DFT results

Compound  System  Method  Remark  Result
pair of neutral Na and Nb atoms in vacuum  ΔE = E_pair − ΣE_atom, lowest electronic state identified  scalar-relativistic Hartree-Fock  not checked against measurements  interaction energy (0.2 Å apart) 8539.4 eV; interaction energy (0.25 Å apart) 5307.2 eV; interaction energy (0.3 Å apart) 3458.5 eV; interaction energy (0.35 Å apart) 2364.4 eV; interaction energy (0.4 Å apart) 1688.3 eV; interaction energy (0.45 Å apart) 1245.1 eV
zb-AlN:Er with Er on 25% of cation sites  zero stress, one Al36Er12N48 special quasirandom structure (SQS)  r2SCAN+rVV10  not checked against measurements  energy relative to the wurtzite phase 111.5 meV per formula unit